We ran PBE0-D3(BJ)/SMD//B3LYP-D4 with no outer waters on the aqueous equilibrium [Zr(OH)4(H2O)2] + C6H15NO3 ⇌ [Zr(C6H12NO3)(OH)(H2O)] + 4 H2O (ligand, in any protonation state: triethanolamine) (remark: not checked against measurements, and ωB97M-V/SMD's mean absolute error on binding constants is 9.3 log units) and found that its common logarithm of the reaction equilibrium constant at 25 °C is 8.8.
We ran r2SCAN meta-GGA on Nb on Al's site in NiAl [Pm-3m] and found that its partial charge on niobium from Bader analysis is 1.10 e, its local magnetic moment on Nb is 0 μB, its Ω<sub>rel</sub> is 7.3 Å3, its closest Nb-Ni contact is 2.51 angstrom and its closest Nb-Al contact is 2.90 angstrom.
We ran RPBE//rev-vdW-DF2 on the reaction SiH2I2* → SiHI2* + H* on Si-terminated tetragonal WSi2(112) precovered with 14.5 F per nm² (1.24 nm² cell) (remark: the layer has a lower arrangement that the search missed; the surface itself rearranges; counts from the reactant's rearranged layer; may include a further rebuilding of the surface; only an estimate, as no saddle converged) and found that its saddle-point energy with respect to the gaseous reactant is 2.53 eV and its transition-state energy relative to that on the clean surface, both referenced to the gas phase is 2.07 eV.
We ran LAK on r2SCAN geometries on an O atom (bonded to 2 In and 2 Zn; 1.84 Å from the defect) at an O vacancy holding two H (charge +2; as one H on metal and a hydroxyl; the missing O was bonded to 2 In and 1 Zn; nearest metals Zn at 1.8 Å, In at 2.2 Å, In at 2.5 Å, In at 3.4 Å and In at 3.4 Å) in amorphous In-Zn-O with In:Zn = 5:1 (remark: such values missed their lab check; a learned potential made the glass) and found that its oxygen-17 quadrupolar coupling C_Q is 2.98 MHz.